Computed values

the gas-phase reaction WCl5 + SiH4 → WHCl4 + SiH3Cl; transition-state theory on r2SCAN-D4//PBE0-D3(BJ) (remark: not checked against measurements; spin-orbit coupling is treated only roughly); common logarithm of the pseudo-unimolecular rate constant in s⁻¹ at 200 °C with the co-reactant at 100 Pa: -4.3; common logarithm of the pseudo-unimolecular rate constant in s⁻¹ at 300 °C with the co-reactant at 100 Pa: -3.0; common logarithm of the pseudo-unimolecular rate constant in s⁻¹ at 400 °C with the co-reactant at 100 Pa: -2.1
gas-phase reaction In(NEt2)3 + H2O → In(NEt2)2(OH) + HNEt2; transition-state theory on ωB97M-V//PBE0-D3(BJ) (remark: not checked against measurements; the saddle lies below the separated products; the reactants first form a complex; the barrier from the reactants' complex may be much higher); common logarithm of the pseudo-unimolecular rate constant in s⁻¹ at 300 °C with the co-reactant at 100 Pa: 6.1; common logarithm of the pseudo-unimolecular rate constant in s⁻¹ at 400 °C with the co-reactant at 100 Pa: 5.4
gas-phase reaction AgCp + H2O → Ag(OH) + CpH; transition-state theory on ωB97M(2)//PBE0-D3(BJ) (remark: not checked against measurements; the saddle lies below the separated products; the barrier from the reactants' complex may be much higher); common logarithm of the pseudo-unimolecular rate constant in s⁻¹ at 200 °C with the co-reactant at 100 Pa: 0.2; common logarithm of the pseudo-unimolecular rate constant in s⁻¹ at 300 °C with the co-reactant at 100 Pa: 0.8; common logarithm of the pseudo-unimolecular rate constant in s⁻¹ at 400 °C with the co-reactant at 100 Pa: 1.1
gas-phase reaction In(iPr-fmd)3 + H2O → In(OH)(iPr-fmd)2 + HiPr-fmd, iPr-fmd: N,N'-diisopropylformamidinato; transition-state theory on r2SCAN-D4//ωB97M-V (remark: not checked against measurements; the saddle lies below the separated products; the reactants first form a complex; the barrier from the reactants' complex may be much higher); common logarithm of the pseudo-unimolecular rate constant in s⁻¹ at 200 °C with the co-reactant at 100 Pa: 6.2; common logarithm of the pseudo-unimolecular rate constant in s⁻¹ at 300 °C with the co-reactant at 100 Pa: 6.9; common logarithm of the pseudo-unimolecular rate constant in s⁻¹ at 400 °C with the co-reactant at 100 Pa: 6.3
the gas-phase reaction NbCl5 + H2O → NbCl4(OH) + HCl; transition-state theory on PBE0-D3(BJ) (remark: not checked against measurements; the barrier from the reactants' complex may be much higher); common logarithm of the pseudo-unimolecular rate constant in s⁻¹ at 200 °C with the co-reactant at 100 Pa: 1.3; common logarithm of the pseudo-unimolecular rate constant in s⁻¹ at 300 °C with the co-reactant at 100 Pa: 1.6; common logarithm of the pseudo-unimolecular rate constant in s⁻¹ at 400 °C with the co-reactant at 100 Pa: 1.9
gas-phase reaction AlEt2Cl + NH3 → AlEtCl(NH2) + C2H6; transition-state theory on PBE0-D3(BJ) (remark: not checked against measurements; the barrier from the reactants' complex may be much higher); common logarithm of the pseudo-unimolecular rate constant in s⁻¹ at 200 °C with the co-reactant at 100 Pa: 2.0; common logarithm of the pseudo-unimolecular rate constant in s⁻¹ at 300 °C with the co-reactant at 100 Pa: 2.1; common logarithm of the pseudo-unimolecular rate constant in s⁻¹ at 400 °C with the co-reactant at 100 Pa: 2.2
gas-phase reaction MgEt2 + H2O → MgEt(OH) + C2H6; transition-state theory on ωB97M(2)//PBE0-D3(BJ) (remark: not checked against measurements; the reactants first form a complex; the barrier from the reactants' complex may be much higher); common logarithm of the pseudo-unimolecular rate constant in s⁻¹ at 200 °C with the co-reactant at 100 Pa: 6.1; common logarithm of the pseudo-unimolecular rate constant in s⁻¹ at 300 °C with the co-reactant at 100 Pa: 5.5; common logarithm of the pseudo-unimolecular rate constant in s⁻¹ at 400 °C with the co-reactant at 100 Pa: 5.1
gas-phase reaction ZnH2 + NH3 → ZnH(NH2) + H2; transition-state theory on CCSD(T)//PBE0-D3(BJ) (remark: not checked against measurements; the barrier from the reactants' complex may be much higher); common logarithm of the pseudo-unimolecular rate constant in s⁻¹ at 200 °C with the co-reactant at 100 Pa: -6.5; common logarithm of the pseudo-unimolecular rate constant in s⁻¹ at 300 °C with the co-reactant at 100 Pa: -4.5; common logarithm of the pseudo-unimolecular rate constant in s⁻¹ at 400 °C with the co-reactant at 100 Pa: -3.2
gas-phase reaction V(OEt)4 + H2O → V(OH)(OEt)3 + EtOH; transition-state theory on r2SCAN-D4//PBE0-D3(BJ) (remark: not checked against measurements; the saddle lies below the separated products; the barrier from the reactants' complex may be much higher); common logarithm of the pseudo-unimolecular rate constant in s⁻¹ at 200 °C with the co-reactant at 100 Pa: 0.4; common logarithm of the pseudo-unimolecular rate constant in s⁻¹ at 300 °C with the co-reactant at 100 Pa: 0.6; common logarithm of the pseudo-unimolecular rate constant in s⁻¹ at 400 °C with the co-reactant at 100 Pa: 0.7
the gas-phase reaction P(NEt2)3 + H2O → P(NEt2)2(OH) + HNEt2; transition-state theory on PBE0-D3(BJ) (remark: not checked against measurements; the barrier from the reactants' complex may be much higher); common logarithm of the pseudo-unimolecular rate constant in s⁻¹ at 200 °C with the co-reactant at 100 Pa: -12.9; common logarithm of the pseudo-unimolecular rate constant in s⁻¹ at 300 °C with the co-reactant at 100 Pa: -10.3; common logarithm of the pseudo-unimolecular rate constant in s⁻¹ at 400 °C with the co-reactant at 100 Pa: -8.5
gas-phase reaction AsI3 + H2O → AsI2(OH) + HI; transition-state theory on ωB97M(2)//PBE0-D3(BJ) (remark: not checked against measurements; the barrier from the reactants' complex may be much higher); common logarithm of the pseudo-unimolecular rate constant in s⁻¹ at 200 °C with the co-reactant at 100 Pa: -5.7; common logarithm of the pseudo-unimolecular rate constant in s⁻¹ at 300 °C with the co-reactant at 100 Pa: -4.2; common logarithm of the pseudo-unimolecular rate constant in s⁻¹ at 400 °C with the co-reactant at 100 Pa: -3.1
the gas-phase reaction NbCl5 + SiH4 → NbHCl4 + SiH3Cl; transition-state theory on CCSD(T)//PBE0-D3(BJ) (remark: not checked against measurements); common logarithm of the pseudo-unimolecular rate constant in s⁻¹ at 200 °C with the co-reactant at 100 Pa: -5.2; common logarithm of the pseudo-unimolecular rate constant in s⁻¹ at 300 °C with the co-reactant at 100 Pa: -3.8; common logarithm of the pseudo-unimolecular rate constant in s⁻¹ at 400 °C with the co-reactant at 100 Pa: -2.7
gas-phase reaction Si(nPr)(OMe)3 + NH3 → Si(nPr)(NH2)(OMe)2 + MeOH; transition-state theory on ωB97M(2)//PBE0-D3(BJ) (remark: not checked against measurements; the barrier from the reactants' complex may be much higher); common logarithm of the pseudo-unimolecular rate constant in s⁻¹ at 200 °C with the co-reactant at 100 Pa: -12.7; common logarithm of the pseudo-unimolecular rate constant in s⁻¹ at 300 °C with the co-reactant at 100 Pa: -10.1; common logarithm of the pseudo-unimolecular rate constant in s⁻¹ at 400 °C with the co-reactant at 100 Pa: -8.3
gas-phase reaction Ta(NMe2)5 + H2O → Ta(NMe2)4(OH) + HNMe2; transition-state theory on ωB97M-V//PBE0-D3(BJ) (remark: not checked against measurements; the reactants first form a complex; the barrier from the reactants' complex may be much higher); common logarithm of the pseudo-unimolecular rate constant in s⁻¹ at 200 °C with the co-reactant at 100 Pa: 2.7; common logarithm of the pseudo-unimolecular rate constant in s⁻¹ at 300 °C with the co-reactant at 100 Pa: 2.5; common logarithm of the pseudo-unimolecular rate constant in s⁻¹ at 400 °C with the co-reactant at 100 Pa: 2.4
gas-phase reaction Ru(EtCp)(dmpd) + HF → Ru(EtCp)F + Hdmpd, dmpd: 2,4-dimethylpentadienyl; transition-state theory on ωB97M(2)//PBE0-D3(BJ) (remark: not checked against measurements; the saddle lies below the separated products; the barrier from the reactants' complex may be much higher); common logarithm of the pseudo-unimolecular rate constant in s⁻¹ at 200 °C with the co-reactant at 100 Pa: -10.1; common logarithm of the pseudo-unimolecular rate constant in s⁻¹ at 300 °C with the co-reactant at 100 Pa: -6.5; common logarithm of the pseudo-unimolecular rate constant in s⁻¹ at 400 °C with the co-reactant at 100 Pa: -4.1
the gas-phase reaction MoOCl3 + NH3 → MoOCl2(NH2) + HCl; transition-state theory on r2SCAN-D4//PBE0-D3(BJ) (remark: not checked against measurements; the saddle lies below the separated products; the barrier from the reactants' complex may be much higher); common logarithm of the pseudo-unimolecular rate constant in s⁻¹ at 200 °C with the co-reactant at 100 Pa: -1.8; common logarithm of the pseudo-unimolecular rate constant in s⁻¹ at 300 °C with the co-reactant at 100 Pa: -1.0; common logarithm of the pseudo-unimolecular rate constant in s⁻¹ at 400 °C with the co-reactant at 100 Pa: -0.4